cubic NaCl(100)/orthorhombic Sb2Se3(100) interface by r2SCAN+rVV10 => work of separation W_sep 0.202 J m-2, shortest interatomic distance across the interface 2.96 Å, interface dipole -0.148 eV
Fd-3m Ge(100) on Imma MgB7(010) by r2SCAN+rVV10 with HSE06 band edges => ΔE_v (Ge relative to MgB7) 0.984 eV, ΔE_c (Ge relative to MgB7) -0.498 eV
fluorite-type NiSi2(111)/hexagonal Hf(0001) interface, coincidence cell 2 by r2SCAN+rVV10 => work of separation W_sep 3.58 J m-2, shortest interatomic distance across the interface 2.53 Å, work function of NiSi2 minus that of Hf 0.0626 eV
AlP–AlAs heterointerface (substrate: GaAs(001)) by HSE06 + SOC => ΔE_c (AlAs relative to AlP) 0.427 eV, ΔE_v (AlP relative to AlAs) -0.342 eV, theoretical band gap E_g of AlP 1.89 eV, theoretical band gap E_g of AlAs 1.97 eV
P-3m1 Nd2O2Se(0001) on P21/m In6S7(101) by r2SCAN+rVV10 with HSE06 band edges (remark: 4f levels left out) => ΔE_v (Nd2O2Se relative to In6S7) -0.343 eV, ΔE_c (Nd2O2Se relative to In6S7) 1.93 eV
cubic YH2(111)/monoclinic Ta2O5(100) stack by r2SCAN+rVV10 with HSE06 band edges (remark: this method failed a lab check: a barrier's change between two metals on one substrate) => n-type Schottky barrier height 0.365 eV, p-type Schottky barrier height 4.32 eV
AlSiSe3 bilayer by r2SCAN+rVV10 (remark: this method failed a lab check: work of separation) => ideal work of separation 0.246 J m-2
hexagonal WC(11-20)/orthorhombic SrCO3(001) stack, coincidence cell 2 by r2SCAN+rVV10 with HSE06 band edges (remark: this method failed a lab check: a barrier's change between two metals on one substrate) => n-type Schottky barrier height 1.05 eV, p-type Schottky barrier height 5.35 eV
cubic C(111)/tetragonal MgF2(110) heterostructure by r2SCAN+rVV10 with HSE06 band edges => ΔE_v (C relative to MgF2) 4.02 eV, ΔE_c (C relative to MgF2) -0.306 eV
rhombohedral Sb2Te3(0001)/rhombohedral RbErO2(0001) heterostructure, coincidence cell 2 by r2SCAN+rVV10 with HSE06 band edges (remark: 4f levels left out) => ΔE_v (Sb2Te3 relative to RbErO2) 0.511 eV, ΔE_c (Sb2Te3 relative to RbErO2) -4.37 eV
R-3m NaHoS2(10-14) on Fd-3m Ge(100) by r2SCAN+rVV10 => work of separation W_sep 0.978 J m-2, shortest interatomic distance across the interface 2.44 Å, interface dipole -1.42 eV
monoclinic Nb2O5(100)/orthorhombic GeS(100) interface by r2SCAN+rVV10 => work of separation W_sep 0.327 J m-2, shortest interatomic distance across the interface 2.09 Å, interface dipole -0.199 eV
Bi3Cu on amorphous ZrO2 by r2SCAN (remark: a learned potential made the glass) => vacuum work function of the separated metal slab 4.02 eV, work of separation W_sep without relaxation 0.189 J m-2
tetragonal AlGaAs2(100) [zincblende (110)]/cubic HfO2(110) heterostructure by r2SCAN+rVV10 with HSE06 band edges => ΔE_v (AlGaAs2 relative to HfO2) 3.65 eV, ΔE_c (AlGaAs2 relative to HfO2) -0.0300 eV
GaAs0.3125P0.6875/GaP on GaP(001) by HSE06 + SOC => ΔE_c (GaP relative to GaAs0.3125P0.6875) 0.00824 eV, ΔE_v (GaAs0.3125P0.6875 relative to GaP) 0.271 eV, theoretical band gap E_g of GaAs0.3125P0.6875 1.94 eV, theoretical band gap E_g of GaP 2.22 eV
Fm-3m Ag(100) on Fd-3m ZnAl2O4(100), fit 3 by r2SCAN+rVV10 with HSE06 band edges (remark: this method failed a lab check: a barrier's change between two metals on one substrate) => n-type Schottky barrier height 2.82 eV, p-type Schottky barrier height 3.22 eV